1. YSc2F9 [P-3m1, trigonal]: r²SCAN0 (remark: doubtful: it includes the strain energy of another functional's geometry) ScF3–YF3 mixing energy (Pm-3m endmembers as reference) 0.279 meV atom⁻¹
2. YScF6 [Fm-3m, cubic]: LDA (remark: doubtful: it includes the strain energy of another functional's geometry) ScF3–YF3 mixing energy (Pm-3m endmembers as reference) -4.186 meV atom⁻¹